Simulation summary

| compound | symmetry | case | theory | remark | result |
|---|---|---|---|---|---|
| rutile GeO2 | P42/mnm | complex formed by a Ge monovacancy and an As-on-Ge substitution, charge -3, atom: O with 2 Ge at 1.75 to 1.76 Å, 2.0 Å from the defect | r2SCAN | - | ground-state q_Bader(O) -1.27 e; shift in the QTAIM atomic charge of O from its value in the defect-free crystal 0.02 e |
| monoclinic InGaZnO4 | P2/m | complex formed by an O monovacancy and a Ga monovacancy, Ga and Zn ordered in rows, charge -1, on the O site with 2 Ga at 1.88 to 2.15 Å and 2 Zn at 1.97 Å, atom: O with 1 Ga at 1.79 Å and 2 Zn at 1.88 to 2.02 Å, 2.2 Å from the defect | r2SCAN | - | ground-state q_Bader(O) -1.26 e; shift in the QTAIM atomic charge of O from its value in the defect-free crystal 0.04 e |
| quartz (SiO2) | P3221 | complex formed by a Ga-on-Si substitution and an As-on-Si substitution, charge state 0 | r2SCAN | - | Bader charge of one O atom 0.8 Å from the defect center -1.15 e; Bader charge of one O atom 2.3 Å from the defect center -1.48 e; Bader charge of one O atom 2.4 Å from the defect center -1.35 e; net Bader charge of one oxygen atom located 2.8 Å from the center of the defect, for the lower-valued of 2 kinds of site there -1.49 e; Bader charge of one O atom 2.8 Å from the defect center (higher value of the 2 types at that distance) -1.36 e; Bader charge of one O atom 2.9 Å from the defect center -1.48 e |
| monoclinic HfO2 | - | complex formed by an O interstitial and a W-on-Hf substitution, charge state 0 | r2SCAN | - | Bader charge of one O atom 1.0 Å from the defect center -1.16 e; Bader charge of one O atom 1.8 Å from the defect center -1.13 e; Bader charge of one O atom 1.9 Å from the defect center -1.19 e; Bader charge of one O atom 2.1 Å from the defect center -1.29 e; Bader charge of one O atom 2.4 Å from the defect center -1.30 e; Bader charge of one O atom 2.5 Å from the defect center -1.18 e |
| α-Al2O3 | R-3c | Y on Al's site, charge 0, atom: O with 3 Al at 1.81 to 1.95 Å and 1 Y at 2.06 Å, 2.1 Å from the defect | r2SCAN | - | ground-state q_Bader(O) -1.60 e; shift in the QTAIM atomic charge of O from its value in the defect-free crystal 0.07 e |
| HfZrO4 | Pc | interstitial N, polar orthorhombic phase, Hf and Zr in alternate (001) planes, charge +1 | r2SCAN | - | mean Bader charge per atom for 2 O atoms lying 3.8 Å from the defect center -1.33 e; Bader charge of one O atom 3.9 Å from the defect center -1.33 e; Bader charge of one O atom 4.3 Å from the defect center -1.32 e; Bader charge of one O atom 5.3 Å from the defect center -1.34 e |
| clean Si(100)-p(2×2) surface with asymmetric dimers | - | O atom (bonded to C and Si; one of 3 alike) of intact adsorbed Si(OEt)4, adsorbed at a surface density of 0.85 × 10¹⁴ per cm² | r2SCAN on r2SCAN+rVV10 geometries | at best metastable, as a reacted form is lower | Bader atomic charge q(O) in the electronic ground state -1.39 e; Bader charge of O with the core hole (hole charge included) -0.78 e; adsorbate Bader electron gain in the core-hole state (overstates charge transfer) 0.14; spread of initial-state O 1s binding-energy shifts over like sites (maximum minus minimum) 0.06 eV |
| monoclinic ZrO2 | P21/c | Ru-on-Zr substitution, charge state -2 | r2SCAN | - | Bader charge of one O atom 3.7 Å from the defect center -1.30 e; mean Bader charge per atom for 2 Zr atoms lying 3.9 Å from the defect center 2.63 e |
| Ir(111)-(2×2)-O (θ = 1/4, fcc sites) | - | surface O atom (bonded to H, and to P of the adsorbate; 1.8 Å above the adsorbate-free surface's top heavy atom) beside reacted PH3 (split into HP (on Ir and O), OH (with O from the slab, with no bond to the surface) and H (on Ir)), adsorbed at a surface density of 0.98 × 10¹⁴ per cm² | r2SCAN on r2SCAN+rVV10 geometries | other products may be lower | Bader atomic charge q(O) in the electronic ground state -1.38 e; Bader charge of O with the core hole (hole charge included) -0.89 e |
| wurtzite BeO | P63mc | vacancy of Be next to interstitial H, charge -1, atom: O with 3 Be at 1.56 to 1.57 Å, 1.8 Å from the defect | r2SCAN | - | ground-state q_Bader(O) -1.69 e; shift in the QTAIM atomic charge of O from its value in the defect-free crystal 0.03 e |
| hydroxylated anatase TiO2(001) surface (4.7 terminal OH/nm²) | - | O atom (in C2F3O2; bonded to C; accepting an H bond from O) of the adsorbed product of the step OH* + CF3COOH → O2CCF3* + H2O, adsorbed at a surface density of 0.78 × 10¹⁴ per cm² | r2SCAN on r2SCAN+rVV10 geometries | the real surface's full reconstruction is left out; the product may have lower forms | Bader atomic charge q(O) in the electronic ground state -1.15 e; Bader charge of O with the core hole (hole charge included) -0.67 e; adsorbate Bader electron gain in the core-hole state (overstates charge transfer) 0.23 |
| bare TiSi2 (001) substrate (C54 phase) | - | O atom (bonded to C, and to Ti of the surface) of intact adsorbed hexafluoroacetylacetone (enol), adsorbed at a surface density of 0.64 × 10¹⁴ per cm² | r2SCAN on r2SCAN+rVV10 geometries | the thin slab distorts; the surface is metastable, as it has a lower form | Bader atomic charge q(O) in the electronic ground state -1.23 e; Bader charge of O with the core hole (hole charge included) -0.75 e; adsorbate Bader electron gain in the core-hole state (overstates charge transfer) 0.45 |
| H-terminated Si0.5Ge0.5(100)-(2×1) (one H per dimer atom) | - | O atom (in C5H11O2; bonded to H and C) of reacted tBuCOOH (turned into C5H11O2 (with H from the slab, on Si)), adsorbed at a surface density of 0.82 × 10¹⁴ per cm² | r2SCAN on r2SCAN+rVV10 geometries | one random arrangement of the alloy; other products may be lower | Bader atomic charge q(O) in the electronic ground state -1.21 e; Bader charge of O with the core hole (hole charge included) -0.79 e; adsorbate Bader electron gain in the core-hole state (overstates charge transfer) 0.15 |
| Mo(110) with one threefold-site O atom per two top-layer Mo atoms (2×1 periodicity) | - | O atom (bonded to H, and to 3 Mo of the surface) of intact adsorbed OH, adsorbed at a surface density of 0.89 × 10¹⁴ per cm² | r2SCAN on r2SCAN+rVV10 geometries | - | Bader atomic charge q(O) in the electronic ground state -1.26 e; Bader charge of O with the core hole (hole charge included) -0.85 e; adsorbate Bader electron gain in the core-hole state (overstates charge transfer) 0.46 |
| hydroxylated wz-ZnO(0001) (5.6 μ-OH nm⁻²) | - | surface O atom (bonded to H and Zn, and to Mo of the adsorbate; 0.7 Å above the adsorbate-free surface's top heavy atom) beside the adsorbed product of the step O-H* + MoO2Cl2 → O-MoO2Cl* + HCl, adsorbed at a surface density of 0.92 × 10¹⁴ per cm² | r2SCAN on r2SCAN+rVV10 geometries | the slab has an unscreened polarization field; the product may have lower forms | Bader atomic charge q(O) in the electronic ground state -1.22 e; Bader charge of O with the core hole (hole charge included) -0.85 e |
| pristine rhodium (111) substrate | - | O atom (in C8H10O2Ru; bonded to C; one of 2 alike) of the adsorbed product of the step Ru(dmbd)(CO)3 → Ru(dmbd)(CO)2* + CO* (dmbd = 2,3-dimethylbutadiene), adsorbed at a surface density of 1.01 × 10¹⁴ per cm² | r2SCAN on r2SCAN+rVV10 geometries | the product may have lower forms | Bader atomic charge q(O) in the electronic ground state -1.16 e; Bader charge of O with the core hole (hole charge included) -0.75 e; adsorbate Bader electron gain in the core-hole state (overstates charge transfer) 0.83; spread of initial-state O 1s binding-energy shifts over like sites (maximum minus minimum) 0.20 eV |
| adsorbate-free CoSi2(111) cut to expose an intact Si-Co-Si sandwich layer | - | O atom (bonded to C, and to Si of the surface) of intact adsorbed acetic acid, adsorbed at a surface density of 0.91 × 10¹⁴ per cm² | r2SCAN on r2SCAN+rVV10 geometries | at best metastable, as a reacted form is lower | Bader atomic charge q(O) in the electronic ground state -1.36 e; Bader charge of O with the core hole (hole charge included) -0.83 e; adsorbate Bader electron gain in the core-hole state (overstates charge transfer) 0.59 |
| bixbyite In2O3 | - | complex formed by an O interstitial and interstitial H, charge state -1 | r2SCAN | - | Bader charge of one O atom 0.5 Å from the defect center -1.26 e; mean Bader charge per atom for 3 In atoms lying 2.3 Å from the defect center 1.96 e; mean Bader charge per atom for 3 O atoms lying 2.4 Å from the defect center -1.28 e; mean Bader charge per atom for 3 O atoms lying 2.7 Å from the defect center -1.29 e; mean Bader charge per atom for 3 In atoms lying 3.1 Å from the defect center 1.92 e; mean Bader charge per atom for 2 O atoms lying 3.3 Å from the defect center -1.28 e |
| clean MgO(100) surface | - | O atom (bonded to 2 H, and to Mg of the surface; donating an H bond to O) of intact adsorbed H2O, adsorbed at a surface density of 0.71 × 10¹⁴ per cm² | r2SCAN on r2SCAN+rVV10 geometries | - | Bader atomic charge q(O) in the electronic ground state -1.29 e; Bader charge of O with the core hole (hole charge included) -0.85 e; adsorbate Bader electron gain in the core-hole state (overstates charge transfer) 0.20 |
| monoclinic Ga2O3 | - | complex formed by a N-on-O substitution and a Ge-on-Ga substitution, 0 charge state, on the gallium site coordinated by 4 O at 1.84 to 1.87 Å and the oxygen site coordinated by 4 Ga at 1.87 to 2.07 Å | r2SCAN | - | mean Bader charge per atom for 2 O atoms lying 2.3 Å from the defect center -1.30 e; Bader charge of one O atom 2.4 Å from the defect center -1.30 e; Bader charge of one Ga atom 2.5 Å from the defect center 1.95 e; mean Bader charge per atom for 2 Ga atoms lying 2.6 Å from the defect center 1.96 e; mean Bader charge per atom for 4 O atoms lying 3.0 Å from the defect center -1.30 e; Bader charge of one Ga atom 3.2 Å from the defect center 1.91 e |